DFT results

Compound  Space group  System  Method  Remark  VBM depth below vacuum [eV]
HgZn2Se2Te  #156  (11-20) surface plane, 8.4 Å film  MS0  -  5.56
rhodium bromide (RhBr3)  #12  ultrathin sheet, 2 layers  DFT-LDA  -  6.05
VPt3S4Se4  -  ultrathin sheet  HISS  doubtful  6.52
RbKBrI  P4/mmm  (110) surface, 6.9 Å film  r²SCAN  -  6.04